First-principles data

With GGA-PBEsol, we obtain for the (110) surface of LaYNiCu (space group No. 216) (film 4.9 angstroms in thickness) a calculated bandgap of 0.0 eV. With HISS, we obtain for the (100) surface of CdC₄N₂H₄Cl₂ (space group No. 12) (film 5.8 angstroms in thickness) a calculated bandgap of 4.0 eV. Calculations on the (10-11) surface of Mg2Ga (space group P63/mmc) (10.6 Å film) with HSE yield a calculated bandgap of 0.0 eV. Calculations on the (101) surface of Ti₂IrGe₂ (space group No. 128) (film 9.6 angstroms in thickness) with TASK yield a calculated bandgap of 0.0 eV. With HISS, we obtain for the (010) surface of ZrTiMo₂C₄ (space group No. 12) (film 6.2 angstroms in thickness) a calculated bandgap of 0.0 eV. With HSE, we obtain for a (100) slab of NiS₂ (thickness of about 9 Å, with substitution of the outermost S by Te) a calculated bandgap of 0.0 eV. With GGA-PBEsol, we obtain for the (010) surface of In3Ga2Te5 (space group C2/m) (8.5 Å film) a calculated bandgap of 0.0 eV. Calculations on a 2D sheet of Cu₂SnBr₆ (space group No. 148) (4 monolayers) with rVV10 yield a calculated bandgap of 0.0 eV. Calculations on InAg (space group Pmma) with vdW-DF2 yield a calculated bandgap of 0.0 eV. With PBEsol+DMFT, we obtain for Mg₄CuO₅ (space group No. 87) a calculated bandgap of 4.2 eV. With BEEF-vdW, we obtain for the (001) surface of Sc2InN3 (space group Pmmn) (9.6 Å film) a calculated bandgap of 0.0 eV. Calculations on Ti₃CN₂ (space group No. 63) with rVV10 yield a calculated bandgap of 0.0 eV.